First-principles data

When Fe₃Rh₄Ge (P4/mmm) is calculated with r2SCAN meta-GGA, the E_form is -0.3 eV atom⁻¹.
We ran r2SCAN meta-GGA on KLuZnSe₃ (Cmcm) and found that its B_0 is 28 GPa.
When Sr₂BeO₃ (Cmce) is calculated with HSE06 hybrid DFT, the calculated direct gap E_g^dir is 5.63 eV.
When Li₆Bi₂O₇ (P2₁/c) is calculated with r2SCAN meta-GGA, the degree of elongation of the equilibrium particle shape is 1.08, the flatness of the Wulff polyhedron is 1.032, the surface area fraction of the dominant form on the equilibrium crystal shape is 53 %, the weighted surface energy of the Wulff shape is 0.41 J m-2, the energy of formation of a 5 nm nanocrystal is -1.643 eV atom⁻¹ and the sphericity of the Wulff shape is 0.86.
When Mn₂₄Fe₅ (Fmm2) is calculated with r2SCAN meta-GGA (remark: the magnetic order is undecided), the magnetic moment per atom is 0.0 Bohr magnetons per atom.
When beta-CrPO4 (Cmcm) is calculated with r2SCAN+U+rVV10, the shear modulus G is 90 GPa and the E is 222 GPa.
We ran the study of a defect in HSE06 (with r2SCAN's lattice and size correction) on an As dopant on a Ti site in CaTi₃O₇ (Pnma) and found that its E_C − E_D (HSE06) is 1.77 eV, its HSE06 acceptor ionisation energy of the defect, measured from the top of the valence band is 3.04 eV and its deepest defect level from the nearest band edge (HSE06) is 1.77 eV.
When CdAlAsSe (Pca21) is calculated with HSE06+D3, the calculated direct gap E_g^dir is 2.26 eV, the calculated E_g (with SOC) is 2.16 eV, the density is 4.97 g/cm3 and the energy above the convex hull of competing phases is 1 meV atom⁻¹.
When scheelite-type BaMoO4 (I41/a) is calculated with r2SCAN+U, the surface oxygen vacancy formation energy is 4.74 eV.
When ErBiO₃ (R3c) is calculated with HSE06 hybrid DFT (remark: 4f levels left out), the calculated direct gap E_g^dir is 4.46 eV and the calculated E_g (with SOC) is 3.88 eV.
When the (103) surface of LaPt2Al2 (I4/mmm) is calculated with BEEF-vdW, on RPBE's structures, the ΔE_CO* (BEEF-vdW) is -0.88 eV.
When ScMoO4 (P-1) is calculated with an optimally tuned hybrid (PBE-based), the tuned amount of Fock exchange in the short range is 18.9 % and the Wannier spread Ω of the orbital used for tuning is 5.55 Å².